How well do first-principles methods describe montroydite (HgO) (Pnma)?

Bulk modulus
- calculated, r2SCAN+rVV10: 52 GPa
- calculated, rev-vdW-DF2: 42 GPa
- calculated, r2SCAN+D4: 46 GPa
- calculated, r2SCAN meta-GGA: 41 GPa
- expt.: 44 GPa